With DFT (r2SCAN), we obtain for P migration by the interstitial mechanism in NbSi2 (P6222) (on the way P takes a site of Si and pushes that atom out, at the highest saddle for diffusion in three dimensions, P next to 4 Si and 4 Nb, host Si displaced off the lattice sites) a P Bader charge of -1.90 e and a Bader atomic volume of phosphorus of 16.8 Å³.
With DFT (r2SCAN), we obtain for an P atom occupying an Zr site in amorphous ZrB<sub>2</sub> (mean value over the sites sampled) (remark: a learned potential made the glass) a q<sub>Bader</sub>(P) of -0.69 e, a volume of the Bader basin of P of 17.6 Å³, a local magnetic moment of P of 0 μ_B and a shortest P–X distance (X = any atom) of 2.00 Å.